Calculated properties

Calculations on Al on the Zr site in monoclinic ZrO$_2$ (charge 0, spin 1/2, about C1 symmetry, nucleus: Zr with 7 O at 2.03 to 2.34 Å, 2.34 Å from the atom with the most spin) with r2SCAN on HSE06 geometries (remark: a lower, rearranged state exists) yield a ⁹¹Zr nuclear quadrupole coupling constant (NQCC) of -33.3 MHz and a ∫(ρ↑ − ρ↓) dV over the atom's Voronoi cell of -0.011 electrons.
Calculations on a vacant Zr site in ordered Hf$_{0.5}$Zr$_{0.5}$O$_2$ (#7) (polar orthorhombic phase, Hf and Zr in alternate (001) planes, charge -3, spin 1/2, about C1 symmetry, nucleus: Zr with 7 O at 2.03 to 2.28 Å, 3.2 Å from the atom with the most spin) with r2SCAN on HSE06 geometries (remark: this charge is never the stable one) yield a ⁹¹Zr nuclear quadrupole coupling constant (NQCC) of -19.7 MHz and a ∫(ρ↑ − ρ↓) dV over the atom's Voronoi cell of -0.003 electrons.